Computed values

Within r²SCAN, substitutional Ti at the Al site of the Σ5 (310)[001] symmetric tilt grain boundary in CsCl-type RuAl (substituting for Al 2.6 Å from the boundary plane, one solute atom per 0.84 nm²) (remark: not checked against measurements) is found to have a ΔE_seg from a substitutional site in bulk RuAl (negative = attractive) of 0.19 eV.